Task: estimate the HSE06 result for NaCl-type TbTe (under biaxial strain of +2% in the (110) plane, other dimensions fixed).
Answer: net spin moment 3.12 Bohr magnetons per atom

Task: estimate the r2SCAN result for the sodium aluminum gallium telluride Na<sub>2</sub>AlGaTe<sub>4</sub> (space group Pc, monoclinic).
Answer: ΔH<sub>f</sub> -0.78 eV atom⁻¹

Task: estimate the PBEsol result for Rh<sub>2</sub>RuAl<sub>4</sub> intermetallic (space group R3m, rhombohedral).
Answer: mean atomic volume 14.3 Å^3/atom

Task: estimate the SCAN+rVV10 result for the calcium magnesium lead phosphide CaMgPb<sub>2</sub>P<sub>4</sub> (space group Ama2, orthorhombic) (remark: doubtful: it includes the strain energy of another functional's geometry).
Answer: ΔH<sub>f</sub> -0.16 eV atom⁻¹

Q: What does PBEsol give for Li<sub>3</sub>Mg intermetallic (space group Fm-3m, cubic)?
A: The near-Fermi-level density of states (DOS, window half-width ≈ 0.2 eV) is 0.537 states/eV per atom, the average v<sub>F</sub> is 7.332 10⁵ m/s, the VRH shear modulus G is 6.79 GPa, the modulus of elasticity (Hill average) is 18.24 GPa, the elastic modulus C<sub>11</sub> is 21.47 GPa and the elastic modulus C<sub>12</sub> is 18.23 GPa.

Q: What does HSE06 give for the barium strontium lead telluride BaSrPb<sub>2</sub>Te<sub>4</sub> (space group P2/m, monoclinic)?
A: The mean atomic volume is 37.7 Å^3/atom.

Q: What does HSE06 give for CmO2 (space group Fm-3m)?
A: The maximum site-projected spin moment is 6.026 Bohr magnetons.

Q: What does PBEsol give for the magnesium tin boride MgSnB<sub>4</sub> (space group P6/mmm, hexagonal)?
A: The elastic modulus C<sub>33</sub> is 99.24 GPa, the elastic modulus C<sub>44</sub> is 33.22 GPa, the Voigt-Reuss-Hill Poisson ratio ν<sub>VRH</sub> is 0.263, the longitudinal wave speed c<sub>L</sub> in a polycrystal is 6.639 km s⁻¹, the polycrystalline transverse sound velocity is 3.768 km s⁻¹ and the Debye temperature (elastic) is 565.0 K.

Q: What does HSE06 give for W<sub>3</sub>Au intermetallic (space group Pm-3n, cubic)?
A: The mean atomic volume is 15.9 Å^3/atom.

Task: estimate the HSEsol result for CaI<sub>6</sub>KNaSr (space group R3, rhombohedral) (ε_[11-20] = +1%, uniaxial).
Answer: calculated electronic band gap 4.88 eV

Task: estimate the r2SCAN result for the indium mercury telluride In<sub>4</sub>HgTe<sub>3</sub> (space group P2/c, monoclinic).
Answer: near-Fermi-level density of states (DOS, window half-width ≈ 0.4 eV) 0.331 states/eV per atom

Task: estimate the LAK result for LaCu2Ga (space group R-3m) (remark: doubtful: it includes the strain energy of another functional's geometry).
Answer: relative energy vs. the P63/mmc polymorph -3.73 meV per atom